DFT results

Compound & Symmetry & System & Method & Result \\
\hline
TaCrN2 & Pmm2 & on the lattice of TaWN2 & PBE & average nearest-neighbour interatomic distance 2.201 Å; average distance from the Cr site to its 6 nearest neighbors 2.219 Å \\
Mg2Cd4Se3Te3 & P3m1 & -2.4% uniaxial strain along [11-20], other dimensions held & PBEsol & average nearest-neighbour interatomic distance 2.638 Å; smallest first-neighbour distance of tellurium 2.725 Å; longest Te bond length in the first coordination shell 2.788 Å \\
ordered MnS0.5Se0.5 & C2/m, #12 & under uniaxial strain of +1.6% in the [001] direction, other dimensions fixed & PBEsol & average nearest-neighbour interatomic distance 2.551 Å; smallest first-neighbour distance of sulfur 2.517 Å; longest S bond length in the first coordination shell 2.574 Å \\
ZrTi2CrC4 (zirconium titanium chromium carbide) & C2/m, #12 & +1% biaxial strain parallel to (001), zero out-of-plane strain & PBEsol & average nearest-neighbour interatomic distance 2.143 Å; smallest first-neighbour distance of titanium 2.118 Å; longest Ti bond length in the first coordination shell 2.212 Å \\
InGa2P3 (indium gallium phosphide) & I-4m2, #119 & under uniaxial strain of -3.6% in the [100] direction, other dimensions fixed & r2SCAN & average nearest-neighbour interatomic distance 2.367 Å; smallest first-neighbour distance of phosphorus 2.334 Å; longest P bond length in the first coordination shell 2.504 Å \\
YSc2InN4 (yttrium scandium indium nitride) & I4/mmm, #139 & under +2.25% shear between [110] and [001] & r2SCAN & average nearest-neighbour interatomic distance 2.315 Å; smallest first-neighbour distance of indium 2.307 Å; longest In bond length in the first coordination shell 2.337 Å \\
Ag4AsF & R-3m & on the lattice of Na4AsF & PBEsol & average nearest-neighbour interatomic distance 2.657 Å; average first-shell bond length around the Ag site 3.105 Å \\
AuInSTe & R3m & on the lattice of AuGaSTe & PBE & average nearest-neighbour interatomic distance 2.531 Å; average first-shell bond length around the In site 2.431 Å \\